Calculated properties

LDA gives RuCuAl2 (Cmme) a mean atomic volume of 12.8 A^3/atom.

DD-PBE0 predicts that orthorhombic ordered In₀.₂₅Al₀.₇₅P₀.₇₅Sb₀.₂₅ (Pmm2) ((001)-plane biaxial strain: +1.5%) has a computed smallest direct gap of 1.592 eV.

optB88-vdW predicts that rhombohedral La₂Rh (R3̄m) (under biaxial strain of -2.4% in the (0001) plane, other dimensions fixed) has a computed band gap E_g of 0.00 eV.

r2SCANh gives tetragonal ordered InAs₀.₈₇₅Sb₀.₁₂₅ (P4̄m2) a computed band gap E_g of 0.37 eV.